PBE with spin-orbit coupling, by independent particles and with the shift to HSE06's gap predicts that Ag2 F4 Mg1 (I4/mmm, No. 139) (gap: HSE06, wavelength: 589, thickness: 500) has an ε$_∞$ (IPA+SOC) of 2.79.